Simulation summary

With SOGGA, we obtain for the point defect $\mathrm{Al_{Zn}}$ in tetragonal Zn$_2$AgMg (I4/mmm, No. 139) (1 in every 16 substituted) a density of states within about 0.4 eV of the Fermi level of 0.279 states/eV per atom.
With r2SCAN, we obtain for monoclinic InRh$_4$Ti$_3$ (C2/m, No. 12) a lattice constant a of 7.564 Å, a lattice constant b of 4.367 Å, a lattice constant c of 7.864 Å, a density of 9.042 g/cm³, a mean distance to the nearest neighbour of 2.576 Å and a mean distance from Ti to its 8 nearest neighbours of 2.681 Å.
With PBEsol, we obtain for monoclinic SnPd$_2$Pt$_2$(001) surface (C2/m, No. 12) (13.3 Å thick) a work function of 5.19 eV.
Calculations on YAl2InN4 (P2/m) with r2SCAN yield a volume of 10.9 Å³ per atom.
Calculations on a (100) film of InNi$_2$Lu$_2$ (≈7-Å-thick layer) with HSE06 yield a work function of 3.25 eV.
Calculations on monoclinic W$_3$Ta$_4$Ti$_4$(100) surface (C2/m, No. 12) (14.4 Å thick) with r2SCAN yield a work function of 3.45 eV.
With GAM, we obtain for the point defect $\mathrm{Cu_{Zn}}$ in tetragonal In$_2$ZnTi (P4/mmm, No. 123) (1 in every 8 substituted) (remark: doubtful: it includes the strain energy of another functional's geometry) a substitution energy of -0.11 eV.
With PBEsol, we obtain for tetragonal ordered PbS$_{0.25}$Se$_{0.5}$Te$_{0.25}$(110) surface (P4/mmm, No. 123) (12.3 Å thick) an ionization energy of 4.33 eV.